Formula & Space group & Case & Functional & Remark & Substitutional energy [eV] \\
\hline
MgMo$_2$Si$_2$ & P4/mbm, tetragonal & tungsten substituting for molybdenum, substitution level 1/12 & r2SCAN+SOC & - & 0.75 \\
Sn$_2$Ge$_5$Se$_2$Te$_5$ & Cm, monoclinic & sulfur substituting for selenium (next to 6 Ge), substitution level 1/6 & MS2 & doubtful: it includes the strain energy of another functional's geometry & 0.09 \\
Ta$_2$Si (ditantalum silicide) & I4/mcm, tetragonal & titanium substituting for tantalum, substitution level 1/16 & GGA-PBEsol & - & -0.34 \\
Pd$_2$BiO$_4$ & P$\bar{1}$, triclinic & lead substituting for palladium (site 3 of 4), substitution level 1/8 & r²SCAN & - & -0.32 \\
ZrRhZnIn & F$\bar{4}$3m, cubic & tungsten substituting for zirconium, substitution level 1/8 & HSE & doubtful: it includes the strain energy of another functional's geometry & 2.60 \\
spinel magnesium orthosilicate & - & indium substituting for magnesium, substitution level 1/16 & r2SCAN+rVV10 & - & 6.23 \\
Ba$_2$Ir$_3$O$_8$ & C2/m, monoclinic & chlorine substituting for oxygen (site 2 of 3), substitution level 1/16 & vdW-DF & doubtful: it includes the strain energy of another functional's geometry & 1.27 \\
Y$_3$GaN & R$\bar{3}$m, rhombohedral & aluminum substituting for gallium, substitution level 1/7 & r²SCAN & - & 0.33 \\
TiIrRhIn & I$\bar{4}$m2, tetragonal & tin substituting for indium, substitution level 1/8 & SCAN+rVV10 & doubtful: it includes the strain energy of another functional's geometry & -0.14 \\
orthorhombic silicon diselenide & - & tungsten substituting for silicon, substitution level 1/16 & SevenNet-l3i5+D3(BJ) (machine-learned potential) & - & 1.27 \\
C14 Laves phase HfMn$_2$ & - & vanadium substituting for hafnium, substitution level 1/12 & GGA-PBEsol & doubtful: the cells may be in different spin or electronic states, so their differences needn't come from the stated change & 0.74 \\
chalcopyrite copper aluminium diselenide & - & tin substituting for selenium, substitution level 1/16 & optB88-vdW & doubtful: it includes the strain energy of another functional's geometry & 2.91 \\
ZrIrCo$_4$ & F$\bar{4}$3m, cubic & rhodium substituting for cobalt, substitution level 1/16 & GGA-PBEsol & - & 0.24 \\
Pd$_8$Zn$_2$P & P4/mmm, tetragonal & cadmium substituting for zinc, substitution level 1/8 & GGA-PBEsol & - & 0.23 \\
Y$_5$Rh$_2$Au & Fmmm, orthorhombic & cadmium substituting for gold, substitution level 1/4 & PET-OMAD-S (machine-learned potential) & - & 0.98 \\
PdTeI & P4$_2$/mmc, tetragonal & bromine substituting for tellurium, substitution level 1/8 & PET-OMat-S (machine-learned potential) & - & 0.31 \\
Hf$_5$Si$_3$ & P6$_3$/mcm, hexagonal & indium substituting for hafnium (15-fold site), substitution level 1/20 & r²SCAN & - & 2.16 \\
Cu$_9$SbAs$_2$S$_{12}$ & I$\bar{4}$2m, tetragonal & germanium substituting for arsenic, substitution level 1/4 & LDA & doubtful: it includes the strain energy of another functional's geometry & -1.26 \\
Hf$_4$SiC$_2$ & P2$_1$/m, monoclinic & boron substituting for carbon, substitution level 1/8 & r²SCAN & - & 1.03 \\
Ga$_6$P$_3$AsSb$_2$ & P3m1, trigonal & germanium substituting for antimony (site 2 of 2), substitution level 1/6 & HSE & doubtful: it includes the strain energy of another functional's geometry & 0.35 \\
luzonite Cu$_3$AsS$_4$ & - & mercury substituting for copper (site 1 of 2), substitution level 1/15 & mBEEF & doubtful: it includes the strain energy of another functional's geometry & 1.12 \\
Sr$_3$GeO$_5$ & I4/mcm, tetragonal & indium substituting for germanium, substitution level 1/4 & GGA-PBEsol & - & 3.79 \\
β1-Cu$_3$Al & - & lead substituting for aluminum, substitution level 1/8 & r2SCAN+SOC & doubtful: it includes the strain energy of another functional's geometry & 2.28 \\
HfTi2SiO8 & Cmm2 & Bi substituting for Ti (site 2 of 2), 1 in 4 & r2SCAN+rVV10 & - & 8.14 \\
In6P3AsSb2 & Pm & N substituting for P (site 2 of 3), 1 in 6 & HSE & doubtful: it includes the strain energy of another functional's geometry & 2.29 \\
La6Sn2Te3S & P-1 & K substituting for La (next to 2 S, 1 Sn and 3 Te), 1 in 18 & r²SCAN & - & 1.02 \\
Hf$_3$W$_2$Ti$_3$Si$_8$ & Pm, monoclinic & gallium substituting for silicon (site 8 of 8), substitution level 1/16 & PET-OMat-S (machine-learned potential) & - & 0.40 \\
NaBS$_2$ (sodium metathioborate) & R$\bar{3}$c, rhombohedral & oxygen substituting for sulfur (2-fold site), substitution level 1/24 & SevenNet-l3i5 (machine-learned potential) & - & -2.95 \\
BaSr3Zr4O12 & Pm & La substituting for Zr (site 1 of 2), 1 in 8 & vdW-DF-C09 & doubtful: it includes the strain energy of another functional's geometry & 4.42 \\
CsVP2S7 & C2 & Sb substituting for P, 1 in 6 & r²SCAN & - & 1.50 \\
anorpiment (diarsenic trisulfide) & - & zinc substituting for arsenic (site 1 of 4), substitution level 1/16 & MACE-MPA-0+D3(BJ) (machine-learned potential) & - & -0.03 \\
Sr$_2$Zn$_2$GeSn & P$\bar{6}$m2, hexagonal & aluminum substituting for germanium, substitution level 1/4 & r²SCAN & - & 1.05 \\